First-principles data

Task: estimate the r2SCAN meta-GGA result for In5N2As2Sb in R3m (remark: without LO-TO splitting).
Answer: highest zone-center phonon 526 cm⁻¹